First-principles data

Y₄BTe₃ (space group Cmmm, orthorhombic)
functional: r²SCAN+rVV10
formation energy from the elements: -1.31 eV per atom

CuRuO₄ (space group I4₁/a, tetragonal)
functional: r²SCAN+U+rVV10
formation energy from the elements: -0.77 eV per atom

SrHfTe3 (space group C2)
functional: r²SCAN+rVV10
formation energy from the elements: -1.31 eV per atom

Cs₂Au₂Se₃ (space group C2/c, monoclinic)
functional: r²SCAN+rVV10
formation energy from the elements: -0.77 eV per atom

Li₄CrHf₃S₈ (space group R3̄m, rhombohedral)
functional: r2SCAN meta-GGA
formation energy from the elements: -1.59 eV per atom

Ir₂MoIn (space group P4/mmm, tetragonal)
functional: r2SCAN meta-GGA
formation energy from the elements: -0.25 eV per atom

Sr₂Pt₃Al₄Si (space group P4̄m2, tetragonal)
functional: r2SCAN meta-GGA
formation energy from the elements: -0.88 eV per atom

Y₃Hf₃CoTe₂ (space group P6̄2m, hexagonal)
functional: r2SCAN meta-GGA
formation energy from the elements: -0.67 eV per atom

ScHSe (space group P6̄m2, hexagonal)
functional: r2SCAN meta-GGA
formation energy from the elements: -1.41 eV per atom

LuCr₂Si₂ (space group I4/mmm, tetragonal)
functional: r2SCAN meta-GGA
formation energy from the elements: -0.52 eV per atom

Co2Ni (space group Immm)
functional: r2SCAN meta-GGA
formation energy from the elements: 0.02 eV per atom

Mg₄Rh₃Ag (space group I4/mmm, tetragonal)
functional: r2SCAN meta-GGA
formation energy from the elements: -0.45 eV per atom

CaPt₂AlSi (space group I4̄m2, tetragonal)
functional: r2SCAN meta-GGA
formation energy from the elements: -1.02 eV per atom

MnV₃Sb₂(PO₄)₆ (space group P1, triclinic)
functional: r²SCAN+U
formation energy from the elements: -2.33 eV per atom

LaZnGeBr (space group R3̄m, rhombohedral)
functional: r²SCAN+rVV10
formation energy from the elements: -1.15 eV per atom

CaMn2PuO6 (space group Cm)
functional: r²SCAN+U
formation energy from the elements: -2.71 eV per atom